Q: What does DFT (r2SCAN) give for HfRbCsCl6 (#216)?
A: The average ε∞ is 2.756, the polarization-averaged long-wavelength refractive index is 1.660 and the optical birefringence (extraordinary minus ordinary) is 0.000.

Q: What does hybrid DFT (HSE06) give for Al2AgLi (#123)?
A: The D(E) averaged from about 0.2 eV below to about 0.2 eV above EF is 0.268 states/eV per atom and the mean magnitude of the group velocity on the Fermi surface is 8.087 10⁵ m/s.

Task: estimate the DFT-PBEsol result for Ga2In2BNP4 (#8).
Answer: ΔE_mix vs. Cm Ga4BNP4 and Cm In4BNP4 32.54 meV atom⁻¹

Task: estimate the DFT (LDA) result for Ga2Te5 (C2/m) (remark: doubtful: the gap is so narrow that the bands may be inverted).
Answer: CBM effective mass 0.35 m₀

Q: What does SevenNet-0 (machine-learned potential) give for ZnRhIr2 (#119) (remark: without LO-TO splitting)?
A: The highest-frequency Γ mode without LO–TO splitting is 193 1/cm.

Task: estimate the PET-MAD-S 1.6 (machine-learned potential) result for MgAuZn2 (I4/mmm).
Answer: shear modulus (VRH average) 22.71 GPa, E_VRH 62.24 GPa, elastic modulus C11 113.8 GPa, elastic modulus C12 83.48 GPa, elastic modulus C13 64.89 GPa and elastic modulus C33 86.04 GPa

Q: What does WC give for AlZnMgSr (#216) (at 1.5 GPa) (remark: without LO-TO splitting)?
A: The highest-frequency Γ mode without LO–TO splitting is 240 1/cm.

Task: estimate the MACE-MPA-0 (machine-learned potential) result for Ti3VSi2Ge2 (#47).
Answer: cell volume per atom 15 Å³/atom

Task: estimate the PET-OMat-S (machine-learned potential) result for Pb2HgSnSe4 (R-3m).
Answer: cell volume per atom 28 Å³/atom

Q: What does DFT (r2SCAN) give for Na2Cs2STe (#99)?
A: The lattice parameter along the a axis is 5.052 Å, the cell parameter along the c axis is 8.306 Å, the theoretical density is 3.694 g/cm3 and the mean nearest-neighbour distance is 3.192 Å.

Task: estimate the DFT (r2SCAN) result for Ga2Zn2YSr (#164).
Answer: D(E) averaged from about 0.2 eV below to about 0.2 eV above EF 0.361 states/eV per atom, shear modulus (VRH average) 41.94 GPa, E_VRH 101.0 GPa, elastic modulus C11 145.5 GPa, elastic modulus C12 21.77 GPa and elastic modulus C13 30.95 GPa

Q: What does DFT-PBEsol give for WAu5 (R32) (remark: without LO-TO splitting)?
A: The highest-frequency Γ mode without LO–TO splitting is 153 1/cm.

Q: What does PBEsol+SOC give for PtSiS (Pca21) (at 15 GPa)?
A: The calculated E_gap is 1.3 eV.

Task: estimate the DFT-PBEsol result for Mg6GaSn (P4/mmm).
Answer: cell volume per atom 21 Å³/atom

Task: estimate the DFT (r2SCAN) result for NbRhBa2O6 (#225).
Answer: theoretical density 7.079 g/cm3, mean nearest-neighbour distance 2.173 Å, lattice parameter along the a axis 8.100 Å and mean Nb-site bond distance (CN = 6) 1.992 Å

Task: estimate the DFT (r2SCAN) result for Ga3RuSr (#107).
Answer: basal-plane resistivity due to electron-phonon scattering at room temperature 33.59 uOhm cm, phonon resistivity ρph parallel to c at room temperature 56.58 uOhm cm, total EPC strength λ 0.628 and mean free path of electrons at room temperature 4.507 nm

Q: What does hybrid DFT (HSE06) give for Lu2N (#166)?
A: The elastic modulus C13 is 34.34 GPa, the elastic modulus C33 is 187.5 GPa, the elastic modulus C44 is 26.51 GPa, the Hill-averaged Poisson ratio is 0.295, the longitudinal acoustic velocity (polycrystalline average) is 3.860 km s⁻¹ and the transverse acoustic velocity vT in polycrystalline form is 2.082 km s⁻¹.

Q: What does hybrid DFT (HSE06) give for KN3 (P4/mmm)?
A: The theoretical density is 1.885 g/cm3, the mean nearest-neighbour distance is 1.629 Å, the lattice parameter along the a axis is 3.617 Å, the cell parameter along the c axis is 5.461 Å and the mean K-site bond distance (CN = 8) is 2.994 Å.
In experiments on KN3 (I4/mcm), the density is 2.04 g/cm³ (293 K).

Task: estimate the hybrid DFT (HSE06) result for InGa3As4 (Pmm2) (-0.5% biaxial strain in the (010) plane).
Answer: lattice parameter along the a axis 4.067 Å, b-axis length 8.218 Å, cell parameter along the c axis 5.760 Å, theoretical density 5.379 g/cm3, mean nearest-neighbour distance 2.477 Å and shortest As–neighbor distance in the first coordination shell 2.450 Å

Task: estimate the PBEsol+D3(BJ) result for BiGaO4 (#65).
Answer: ΔEf -1.4 eV/atom

Q: What does r2SCAN+rVV10 give for CaPbCdO2Cl2 (Cm)?
A: The CBM effective mass is 0.85 m₀.

Task: estimate the MS-PBEl result for SnAg2Ba (#166).
Answer: ΔEf -0.4 eV/atom

Q: What does DFT-PBEsol give for YKFr2Br6 (#225)?
A: The cell volume per atom is 40 Å³/atom.

Task: estimate the DFT (r2SCAN) result for K2RbCsCl4 (#10).
Answer: ΔEf -2.2 eV/atom

Q: What does DFT (r2SCAN) give for Co4Ca4BCSi2 (#12)?
A: The ΔEf is -0.3 eV/atom.

Q: What does SevenNet-l3i5 (machine-learned potential) give for PbZrO4 (#119)?
A: The cell volume per atom is 16 Å³/atom.

Task: estimate the MACE-MPA-0 (machine-learned potential) result for In2RhSc3 (#123).
Answer: cell volume per atom 21 Å³/atom

Q: What does DFT-PBEsol give for Li2RbCsI4 (#44) (+1% biaxial strain in the (100) plane)?
A: The average ε∞ is 3.186 and the polarization-averaged long-wavelength refractive index is 1.785.

Q: What does hybrid DFT (HSE06) give for Al2ZnPtSr (#107) (remark: without LO-TO splitting)?
A: The highest-frequency Γ mode without LO–TO splitting is 297 1/cm.

Task: estimate the DFT (r2SCAN) result for Mg2LaZn3 (P6/mmm).
Answer: basal-plane resistivity due to electron-phonon scattering at room temperature 46.82 uOhm cm, phonon resistivity ρph parallel to c at room temperature 27.94 uOhm cm, total EPC strength λ 0.617 and mean free path of electrons at room temperature 4.625 nm

Q: What does DFT-PBEsol give for PbGe4 (R3m)?
A: The elastic modulus C33 is 102.9 GPa, the elastic modulus C44 is 26.40 GPa, the Hill-averaged Poisson ratio is 0.273, the longitudinal acoustic velocity (polycrystalline average) is 3.821 km s⁻¹, the transverse acoustic velocity vT in polycrystalline form is 2.137 km s⁻¹ and the Debye temperature (elastic) is 238.3 K.

Task: estimate the r2SCAN-L result for Pt5TiP (#123) (+1.5% shear strain between [110] and [001]).
Answer: D(E) averaged from about 0.2 eV below to about 0.2 eV above EF 0.622 states/eV per atom, strain energy Es 0.543 meV atom⁻¹ and tangential stress 0.746 GPa